crystal; space group; system; experiment; theory; remark; result
ZrNbC2; R-3m; +1.5% uniaxial strain parallel to [0001]; -; optB88-vdW; -; "D(E_F) 0.346 states/eV per atom; average v_F 6.518 10⁵ m/s"
BaSrTa2O6; Amm2; +0.8% uniaxial strain parallel to [100]; -; GGA-PBE; doubtful; D(E_F) 0.255 states/eV per atom
Al3Sn; I4/mmm; -; -; GGA-PBE; -; "D(E_F) 0.412 states/eV per atom; average v_F 13.02 10⁵ m/s"
gamma′-Fe4C; Pm-3m; +3% (001) biaxial strain; -; WC; -; "D(E_F) 1.145 states/eV per atom; spin polarisation near the Fermi level -46.87 %; largest single-site spin moment (m_max) 2.765 μ_B"
L12 MnNi3; Pm-3m; +1% (111) biaxial strain; unstrained MnNi3 (Pm-3m): ordered moment = 3.2 μB (for Mn, ordered alloy); GGA-PBEsol; -; "D(E_F) 1.045 states/eV per atom; average v_F 2.365 10⁵ m/s; spin polarisation near the Fermi level 3.16 %; largest single-site spin moment (m_max) 3.097 μ_B; strain energy 2.839 meV per atom; average of the two in-plane principal stresses (tension taken as positive) 4.275 GPa"
Lu2CoTiO6; Fm-3m; -; -; LDA (VWN); -; "D(E_F) 0.251 states/eV per atom; spin polarisation near the Fermi level 77.54 %; largest single-site spin moment (m_max) 0.713 μ_B"
YTaC2; R-3m; -; -; r2SCAN+SOC; -; D(E_F) 0.143 states/eV per atom
FeB-type manganese monoboride; -; -; -; GGA-PBE; -; "D(E_F) 0.545 states/eV per atom; spin polarisation near the Fermi level 34.80 %; largest single-site spin moment (m_max) 1.859 μ_B"
Ti6BSi2; P-62m; +4.5% [1-100]/[0001] shear strain; -; AM05; -; D(E_F) 0.620 states/eV per atom
TaHfSi2; R-3m; -; -; revPBE; -; "D(E_F) 0.581 states/eV per atom; average v_F 5.405 10⁵ m/s"
ErZrC2; R-3m; -; -; GGA-PBEsol; -; "D(E_F) 1.865 states/eV per atom; average v_F 1.269 10⁵ m/s; spin polarisation near the Fermi level -75.42 %; largest single-site spin moment (m_max) 2.807 μ_B"
titanium(IV) sulfide (TiS2); P-3m1; -; -; LDA (VWN); -; "D(E_F) 0.203 states/eV per atom; average v_F 3.396 10⁵ m/s"
MgP2TiSe6; C2; -; -; PBE+D3(BJ); not the ground state; "D(E_F) 0.572 states/eV per atom; spin polarisation near the Fermi level 62.29 %; largest single-site spin moment (m_max) 0.749 μ_B"
PbSi2; C2/m; -; -; WC; -; D(E_F) 0.090 states/eV per atom
IrPd3; P-6m2; -; -; SCAN; -; D(E_F) 1.677 states/eV per atom
CoFe; Cmm2; -; Fe0.5Co0.5 (B2, Pm-3m): ordered moment = 3 μB (for Fe, ordered alloy, approximate value, polarised neutron diffraction); r²SCAN; -; "D(E_F) 0.619 states/eV per atom; spin polarisation near the Fermi level -61.71 %; largest single-site spin moment (m_max) 2.773 μ_B"